Calculated properties

formula, case, theory, remark, E_TS − E(separated reactants) [eV]
amorphous SiO2 with 4.1×10¹⁴ OH/cm², "reaction O-H* + AlCl3 → O-AlCl2* + HCl, surface cell area 1.45 nm²", ωB97M-V//r2SCAN+rVV10, r2SCAN+rVV10 missed its lab check on barriers; one patch of a glass that a learned potential made; the slab has a lower form, -1.04